* Ir(hfac)(CO)₂(ads) → Ir(hfac)(CO)(ads) + CO(ads) on Ir(111) bearing 15.5 Zn atoms per square nanometre, 1.61 nm² cell, hfac: hexafluoroacetylacetonate: rev-vdW-DF2 (remark: this method missed its lab check on clean surfaces' barriers) activation barrier from the adsorbed reactant 1.28 eV, energy of the transition state relative to the gas-phase reactant 0.19 eV
* reaction Ru(CH2CHCHCH2)(PhEt)* → Ru(cyclo[C(CHCH3)CHCHCHCHCH])(CH2CHCHCH2)* + H* on Ru(0001) precovered with 10.1 H per nm², 1.59 nm² cell, PhEt: ethylbenzene: r2SCAN+rVV10//rev-vdW-DF2 (remark: the same calculation in rev-vdW-DF2 missed its lab check on clean surfaces' barriers; an adsorbate's ring lies on the surface, and has nearly left its metal; the search may have missed a lower arrangement of the layer) activation barrier from the adsorbed reactant 0.44 eV
* CH₃OH* dissociating to CH₃O* + H* on Al/Cu-terminated θ-CuAl₂(101): rev-vdW-DF2 (remark: this method missed its lab check) activation barrier from the adsorbed reactant 0.40 eV, energy of the transition state relative to the gas-phase reactant -0.34 eV
* the reaction Ni(tmeda)(C2H5)Cl* → Ni(tmeda)(C2H4)Cl* + H* on Al-terminated NiAl(100), tmeda: tetramethylethylenediamine: rev-vdW-DF2 (remark: this method missed its lab check; a bond is so stretched that an adsorbate may be little more than its pieces; a pose with a barely broken bond is lower; the path may rise further; only an estimate, as no saddle converged) activation barrier from the adsorbed reactant 0.19 eV
* SiH₃N(CH₃)₂* dissociation to N(CH₃)₂* and SiH₃* on the Si-terminated CoSi₂(111) surface at a precoverage of 5.4 Co nm⁻², 1.12 nm² cell: RPBE//rev-vdW-DF2 (remark: an adsorbed state may be short-lived; it may split as it lands) activation barrier from the adsorbed reactant 1.27 eV
* the reaction AlH(N(CH3)3)* → Al(N(CH3)3)* + H* on Al/Ru-terminated RuAl(110): rev-vdW-DF2 (remark: this method missed its lab check) activation barrier from the adsorbed reactant 0.04 eV
* the reaction NbCl5* → NbCl4* + Cl* on Si-terminated NbSi2(10-12) precovered with 16.9 Nb per nm², 1.53 nm² cell: optB88-vdW//rev-vdW-DF2 (remark: the same calculation in rev-vdW-DF2 missed its lab check on clean surfaces' barriers; the surface itself rearranges; the layer rearranges into a lower form than its reference; an adsorbed state may be short-lived; it may split as it lands; counts from the reactant's rearranged layer; the top may be too high, as its layer is in a higher form than the reactant's; the layer is metastable; only an estimate, as no saddle converged) activation barrier from the adsorbed reactant 0.18 eV
* surface reaction Rh(CO)₂_ads → Rh(CO)_ads + CO_ads over Rh(100): optB88-vdW//rev-vdW-DF2 (remark: the same calculation in rev-vdW-DF2 missed its lab check; an earlier saddle may be higher) activation barrier from the adsorbed reactant 0.22 eV
* the reaction CH3N(CH3)CH2CH2NCH* → CH3N(CH3)CH2CH2N* + CH* on Al-terminated Ni2Al3(10-11): RPBE//rev-vdW-DF2 activation barrier from the adsorbed reactant 1.24 eV
* reaction Hf(N(CH3)2)CpN* → HfCpN* + N(CH3)2* on Hf/N-terminated HfN(100): RPBE//rev-vdW-DF2 activation barrier from the adsorbed reactant 1.34 eV
* reaction Ta((CH3)3CN)(N(CH3)2)3(NH)* → Ta((CH3)3CN)(N(CH3)2)2(NH)* + N(CH3)2* on N-terminated ε-TaN(10-11): r2SCAN+rVV10//rev-vdW-DF2 (remark: the same calculation in rev-vdW-DF2 missed its lab check) activation barrier from the adsorbed reactant 0.76 eV
* reaction NH* → H* + N* on Al/Co-terminated CoAl(110) precovered with 6.6 AlCl per nm², 0.91 nm² cell: optB88-vdW//rev-vdW-DF2 (remark: the same calculation in rev-vdW-DF2 missed its lab check on clean surfaces' barriers; the barrier may be too high, as the path starts above the reactants' lowest state; the layer rearranges into a higher form than its reference, and a lower one may exist) activation barrier from the adsorbed reactant 1.82 eV, reverse activation barrier from the separately adsorbed products 1.66 eV, energy of the transition state less that on the clean surface, both relative to the gas 0.70 eV
* fragmentation SiF₂CH₃(a) → CH₃(a) + SiF₂(a) on (210)-oriented HfSi with silicon termination (axis convention b < c < a): r2SCAN+rVV10//rev-vdW-DF2 (remark: the same calculation in rev-vdW-DF2 missed its lab check) activation barrier from the adsorbed reactant 1.10 eV
* elimination of one N(CH₃)₂ ligand from surface-bound Mo((CH₃)₃CN)2(N(CH₃)₂)2, leaving Mo((CH₃)₃CN)2(N(CH₃)₂)* and N(CH₃)₂* on Mo(321) with a 7.8 H/nm² precoverage, 1.67 nm² cell: r2SCAN+rVV10//rev-vdW-DF2 (remark: the same calculation in rev-vdW-DF2 missed its lab check on clean surfaces' barriers; the barrier may be far too high, as the path may not begin at the reactant's lowest pose; the saddle has no imaginary mode on a rigid slab) activation barrier from the adsorbed reactant 0.35 eV, energy of the transition state relative to the gas-phase reactant -4.39 eV, energy of the transition state less that on the clean surface, both relative to the gas 0.79 eV
* dissociation of adsorbed SiF₂I₂ into adsorbed SiF₂I and I on Ni/Si-terminated NiSi(010) (b < a < c setting): rev-vdW-DF2 (remark: this method missed its lab check) activation barrier from the adsorbed reactant 0.11 eV, energy of the transition state relative to the gas-phase reactant -0.53 eV
* surface reaction Ni(CH₂CHCH₂)₂_ad → Ni(CH₂CHCH₂)(CH₂CHCH)_ad + H_ad on Si-terminated NiSi₂(111) in the presence of 7.8 coadsorbed Cl per nm², 1.15 nm² cell: optB88-vdW//rev-vdW-DF2 (remark: the same calculation in rev-vdW-DF2 missed its lab check on clean surfaces' barriers; it may split as it lands; the surface itself rearranges; the layer rearranges into a higher form than its reference, and a lower one may exist) activation barrier from the adsorbed reactant 2.19 eV
* AlCl₂I* → AlClI* + Cl* on D0₂₃-ZrAl₃(110), Al-terminated: RPBE//rev-vdW-DF2 activation barrier from the adsorbed reactant 0.08 eV, energy of the transition state relative to the gas-phase reactant -1.36 eV
* reaction Sc(Me-amd)3* → Sc(Me-amd)2* + Me-amd* on Al/Sc-terminated Al3Sc(111) precovered with 2.0 Me-amd per nm², 2.03 nm² cell, Me-amd: N,N'-dimethylacetamidinate: r2SCAN+rVV10//rev-vdW-DF2 (remark: the same calculation in rev-vdW-DF2 missed its lab check on clean surfaces' barriers; the layer rearranges into a higher form than its reference, and a lower one may exist) activation barrier from the adsorbed reactant 1.16 eV
* splitting of surface-bound SiClF into surface-bound SiCl and one fluorine adatom on the molybdenum/silicon-terminated (110) face of tetragonal MoSi₂: optB88-vdW//rev-vdW-DF2 (remark: the same calculation in rev-vdW-DF2 missed its lab check) activation barrier from the adsorbed reactant 0.88 eV
* the reaction SiFN(CH3)2* → SiN(CH3)2* + F* on Si-terminated ZrSi2(021) (axes c < a < b): rev-vdW-DF2 (remark: this method missed its lab check; the barrier may be too low, as DFT didn't follow the whole path) activation barrier from the adsorbed reactant 0.49 eV
* SiClOCH(CH₃)₂* → CH₃CH(CH₃)O* + SiCl* on the Si/Ti-terminated C54-TiSi₂(131) surface, indexed with a < b < c: optB88-vdW//rev-vdW-DF2 (remark: the same calculation in rev-vdW-DF2 missed its lab check) activation barrier from the adsorbed reactant 0.41 eV